VMn2BiO7 [No. 8], -1% biaxial strain in the (001) plane; DFT (PBE); net magnetic moment μ: 0.7 μB/atom
MnCu3Sb2 [No. 99]; PW91; net magnetic moment μ: 0.6 μB/atom
MoTiSe4 [No. 51], at 3 GPa; DFT (LDA); DOS within ~0.4 eV of EF: 0.613 states/eV per atom
Ge2TeSe [No. 26], +2.4% biaxial strain in the (001) plane; rVV10 (remark: without LO-TO splitting); highest-frequency Γ mode without LO–TO splitting: 199 cm-1